Copper incorporated on the aluminum sublattice in α-alumina [R3̄c, No. 167] (charge -2, atom: O with 3 Al at 1.78 to 1.87 Å and 1 Cu at 1.93 Å, 1.9 Å from the defect) was studied in r²SCAN ΔSCF (remark: such values missed their lab check), where its core-level O 1s binding-energy shift (relative to the perfect crystal) equals -1.40 eV, its initial-state part of the O 1s shift (relative to the perfect crystal) equals -1.36 eV and its final-state (screening) part of the O 1s shift (relative to the perfect crystal) equals -0.04 eV.